Calculated properties

crystal; space group; system; method; remark; magnetic moment per atom [μB per atom]
tetragonal PdFeOTe; P4/nmm; -0.5% uniaxial strain along [110]; HSE06; doubtful: it relaxed to a cell whose proportions differ from the given one's by over 8%; 1.12